tetragonal CoAuSn4 (P4/mmm); r²SCAN; ΔE_f 0.02 eV atom⁻¹